OFR2 gives the V-Ta-Mn compound V<sub>6</sub>TaMn in Cmmm a N(E) within ~0.2 eV of E<sub>F</sub> of 1.382 states/eV per atom. PBEsol gives the copper chromium telluride CuCr<sub>2</sub>Te<sub>4</sub> in Fd-3m (ferromagnetic alignment) an atomic volume of 23.8 Å³ per atom. r2SCAN predicts that the hafnium vanadium silicide HfVSi in P-62m has a magnetic moment per atom of 0.40 μB/atom. PBEsol+DMFT predicts that the cesium iron fluoride Cs<sub>2</sub>FeF<sub>5</sub> in P4/mmm has a long-time d-shell moment in the paramagnet (maximum over sites) of 4.800 Bohr magnetons and a largest instantaneous d-shell magnetic moment of 4.818 Bohr magnetons. HSE12s predicts that ScInSi2O7 in Imma (-1% biaxial strain in the (001) plane) has a computed E<sub>gap</sub> of 5.05 eV. LDA gives Ti<sub>2</sub>V<sub>2</sub>Si<sub>2</sub>C in Cm (under 9 GPa pressure) a computed E<sub>gap</sub> of 0.00 eV. LDA predicts that Ga3SbAs2 in I-4m2 has a computed E<sub>gap</sub> of 0.00 eV. SCAN gives Ba<sub>2</sub>Al<sub>2</sub>P<sub>2</sub>O in I4/mmm (in the Ba<sub>2</sub>Sc<sub>2</sub>P<sub>2</sub>O lattice) a N(E) within ~0.2 eV of E<sub>F</sub> of 0.383 states/eV per atom. LAK gives the vanadium tin oxide V<sub>2</sub>SnO<sub>6</sub> in P-31m (AFM, alternating (0001) planes) a magnetic moment per atom of 0.00 μB/atom. r2SCAN gives the calcium lanthanum telluride CaLa<sub>3</sub>Te<sub>4</sub> in Cmmm a formation enthalpy of -1.84 eV/atom. rVV10 gives AsSb<sub>2</sub>S<sub>4</sub> in R-3m a computed E<sub>gap</sub> of 0.00 eV. r2SCAN gives the Co-Pt compound Co<sub>2</sub>Pt in P-3m1 (biaxially strained by +2% in the (0001) plane) a N(E) within ~0.2 eV of E<sub>F</sub> of 0.756 states/eV per atom, an average Fermi velocity of 4.201 10⁵ m/s, a spin polarisation in the vicinity of the Fermi level of -60.36 % and a max. atomic spin moment m<sub>s</sub> of 2.088 Bohr magnetons. r²SCAN+D3(BJ)+SOC gives C<sub>10</sub>H<sub>24</sub>Cu<sub>2</sub>N<sub>4</sub>O<sub>8</sub> in P-1 (under 8 GPa pressure) (remark: not the ground state) a max. atomic spin moment m<sub>s</sub> of 0.616 Bohr magnetons and a maximum on-site orbital magnetic moment (absolute value) of 0.042 Bohr magnetons. r2SCAN gives Cd2Zn4STe2Se3 in Cm (-1% biaxial strain in the (001) plane) an elastic strain energy of 1.994 meV/atom and an average in-plane normal stress (+ tensile, − compressive) of -1.112 GPa. HSE06+D3 gives AgC6F5 in Cmcm (+2.25% shear strain between [001] and [100]) a computed E<sub>gap</sub> of 4.14 eV. rev-vdW-DF2 gives HfH2Se2 in C2/m a formation enthalpy of -0.79 eV/atom.